Computed values

r2SCAN predicts that orthorhombic LaPaS3 [#62] has a DOS at the Fermi level of 0.13 per eV per atom. r2SCAN predicts that orthorhombic CaFe4As3 [#62] has a DOS at the Fermi level of 0.49 per eV per atom. r2SCAN predicts that CaFeRuAs2 [I-4m2] has a DOS at the Fermi level of 0.28 per eV per atom. r2SCAN+rVV10 gives orthorhombic CoTa2Se5 [#63] a DOS at the Fermi level of 0.24 per eV per atom. r2SCAN predicts that rhombohedral K3Ba3IrO8 [#166] has a DOS at the Fermi level of 0.64 per eV per atom. r2SCAN predicts that monoclinic Sr3Cu4Ga2 [#12] has a DOS at the Fermi level of 0.45 per eV per atom. r2SCAN gives orthorhombic Sc3Ni3Zn8 [#71] a DOS at the Fermi level of 0.53 per eV per atom. r2SCAN gives orthorhombic Ce2ZrTiN5 [#36] a DOS at the Fermi level of 0.50 per eV per atom. r2SCAN+rVV10 gives orthorhombic InSn2Bi [#59] a DOS at the Fermi level of 0.45 per eV per atom. r2SCAN gives monoclinic Sc2Ni2Zn3 [#12] a DOS at the Fermi level of 0.55 per eV per atom. r2SCAN+rVV10 predicts that trigonal Ni2SbTe [#164] has a DOS at the Fermi level of 0.58 per eV per atom. r2SCAN predicts that monoclinic KIrV2O8 [#12] has a DOS at the Fermi level of 0.15 per eV per atom. r2SCAN gives tetragonal Ca2NiPt4Si3 [#115] a DOS at the Fermi level of 0.68 per eV per atom. r2SCAN gives orthorhombic MnRh2 [#62] a DOS at the Fermi level of 0.98 per eV per atom. r2SCAN+rVV10 gives tetragonal K8BaTe6 [#121] a DOS at the Fermi level of 0.30 per eV per atom. r2SCAN gives orthorhombic RbAgPdF5 [#74] a DOS at the Fermi level of 0.23 per eV per atom.